When Al₆In₈ZnSiP₁₆ [P4̄, No. 81] is calculated with the study of doping limits (r2SCAN+rVV10, against HSE06's band edges), the Fermi-level limit for hole doping, measured upward from the top of the valence band is 0.85 eV, the n-type doping limit below the CBM is 0.74 eV and the minimum of the electron and hole doping limits is 0.74 eV.
When La₃AsN [Cmcm, No. 63] is calculated with r²SCAN, the largest atomic magnetic moment is 0.15 μB, the saturation magnetic polarisation Js is 0.00 T, the unsigned degree of spin polarisation at EF is 0.00 % and the energy change from FM to the most stable non-FM ordering is -26 meV per magnetic atom.
We ran r²SCAN on Ni₃₃O₃₂ [P4̄2m, No. 111] and found that its largest atomic magnetic moment is 1.58 μB, its saturation magnetic polarisation Js is 0.00 T and its energy change from FM to the most stable non-FM ordering is -138 meV per magnetic atom.
When Al₅Lu₂GdO₁₂ [I4₁22, No. 98] is calculated with r2SCAN+rVV10 (remark: the magnetic order is undecided), the net magnetization is 0.00 μB/atom.
When Dy7As3Se6 [P-31m] is calculated with r²SCAN, the mean atomic volume is 27.1 Å³/atom.
We ran r2SCAN+U on a neutral O vacancy in Li2NiHfO4 [P4122] (O-rich) and found that its defect formation enthalpy ΔHf is 6.18 eV.
We ran r2SCAN+rVV10 on CsSi₂P₃ [P4̄m2, No. 115] and found that its mean atomic volume is 23.7 Å³/atom.
When Nb₄Bi₅AgO₁₈(100) surface [Pmc2₁, No. 26] (slab: large) is calculated with the study of adsorption in HSE06+D4 (starting from r2SCAN's structures), the adsorption energy E_ads of CO calculated using HSE06 with the D4 dispersion correction is -1.00 eV.
We ran r²SCAN on Nb9O21(PO4) [C2] and found that its formation enthalpy is -2.86 eV atom⁻¹.
When Co2Ge [Pnma] is calculated with r²SCAN, the calculated energy gap is 0.00 eV. As measured, Co2Ge (hexagonal, P63/mmc) has a band gap of 0 eV (metallic, no gap).
We ran r²SCAN on hP16-WB3 [P63/mmc] and found that its formation enthalpy is -0.30 eV atom⁻¹.
We ran r²SCAN on the (13-1) surface of SnGe4O9 [C2] (remark: may be polar) and found that its surface energy γ is 0.84 J/m2.